Simulation summary

## Cd8SSe7 (Pm), +4.5% shear strain between [100] and [001]
GGA-PBE results
electron effective mass: 0.08 m_e

## tetragonal Mg6AuPd (P4/mmm)
EAM (force field) results
elastic constant C44: 36.42 GPa